Calculated properties

HSEsol run on GaVO4 (P2/c) finished: calculated smallest valence-to-conduction band separation at the same k-point = 5.34 eV, calculated density = 3.27 g/cc, E_compound − E_competing phases = 9 meV per atom
hybrid DFT (HSE06) run on Cs4B6Sb11 (C2/m) finished: calculated band-gap energy = 0.89 eV
phonons alone in r2SCAN, at 300 K run on Ti7Cd3C4 (R-3m) finished: mean free path of conduction electrons at 300 K with the r2SCAN meta-GGA = 7.5 nm
r2SCAN+D4 run on TiNbBi2 (P4mm) finished: total magnetic moment per atom = 0.00 μB/atom
DFT (r2SCAN) run on CrRe4N3(0001) (P-6m2), non-spin-polarized finished: work function = 5.82 eV
DFT-LDA run on Ba8O7 (Fm-3m) finished: compression modulus = 70 GPa
DFT (r2SCAN) run on AlTi4N5(001) (I4/mmm) finished: γ_surf = 1.50 J/m2
DFT (r2SCAN) run on ilmenite-type MgSnO3 (R-3), temperature: 300, grain: 20 finished: lattice thermal conductivity along the most conductive direction at 300 K (BTE, r2SCAN) = 14.19 W/(m·K), κL (avg., isotopically pure, 300 K, r2SCAN-BTE) = 14.34 W/(m·K), 4ph scattering rate Γ_4ph normalised by the total rate for heat-carrying modes at 300 K (BTE with r2SCAN force constants) = 3.7 %, mean free path above which phonons carry half of the heat at 300 K (Boltzmann transport, r²SCAN) = 96.7 nm, κ_lat along the a axis at 300 K from the phonon Boltzmann equation in r2SCAN = 14.19 W/(m·K), b-axis lattice thermal conductivity at 300 K from the Boltzmann transport equation with r2SCAN = 14.19 W/(m·K) [experiment: MgSnO3 (phase not stated): thermal conductivity 0.0761 W/(cm K), or 7.61 W/(m K) (317.3 K, bulk density 5.18 g/cm3, water absorption 0.26%)]
DFT (PBEsol) run on TiVTc4(213) (P4/mmm) finished: work function = 4.21 eV
hybrid DFT (HSE06) run on SrCd3O4 (R-3c) finished: calculated band-gap energy = 1.14 eV
r2SCAN+U run on NaFePO4 (Pna21) finished: formation energy = -2.27 eV/atom
Boltzmann equation in r2SCAN run on YScH2O2 (P-4m2), temperature: 300 finished: average lattice thermal conductivity at 300 K (r2SCAN) = 11.1 W/(m·K), lattice contribution to the thermal conductivity along the least conducting axis at 300 K, calculated by solving the BTE with the r²SCAN functional = 9.60 W/(m·K), κL,max/κL,min at 300 K (r2SCAN, BTE) = 1.23, mean relative spectral width of the phonon modes at 300 K from Boltzmann transport theory at the r²SCAN level = 2.60 %, ratio of coherence conductivity κc to total lattice thermal conductivity κL at 300 K (BTE with the r2SCAN functional) = 2.32 %
hybrid DFT (HSE06) run on KLa2Ga3GeAs4O2 (P21/m) finished: calculated band-gap energy = 0.79 eV
hybrid DFT (HSE06) run on LaTa3O6 (P6322) finished: total (electronic + ionic) dielectric constant = 13.0
DFT (r2SCAN) run on ScNb2C2N (I4/mmm) finished: V/N = 11.3 Å³/atom
DFT (r2SCAN) run on Ni5Si3 (C2/c), (10-1) surface, no spin finished: γ_surf = 1.99 J/m2
DFT (r2SCAN) run on Ca2GaON (P4/nmm) finished: total magnetic moment per atom = 0.00 μB/atom
r2SCAN+rVV10 run on Na2CaSi4 (R-3m) finished: total magnetic moment per atom = 0.00 μB/atom
DFT (r2SCAN) run on Ca3WO6(11-3) (P21/c) finished: γ_surf = 1.18 J/m2
DFT (r2SCAN) run on BeGeP2 (Pmc21) finished: calculated density = 3.41 g/cc, E_compound − E_competing phases = 14 meV per atom, cohesive energy per atom = 3.94 eV/atom
DFT (r2SCAN) run on KNiF5 (P212121) finished: V/N = 13.2 Å³/atom
r2SCAN's bands fitted to HSE06's (with spin-orbit coupling) run on CdSb2 (I4122), temperature: 600, bands: hse06, carriers: holes, doping: 19 finished: band gap used in the calculation (HSE06 with spin-orbit coupling) = 0.33 eV
r2SCANh run on Be3P2 (Ibam) finished: V/N = 13.5 Å³/atom
DFT (r2SCAN) run on Ti7O9N2 (C2/m) finished: modulus of rigidity = 90 GPa, Young's modulus E = 231 GPa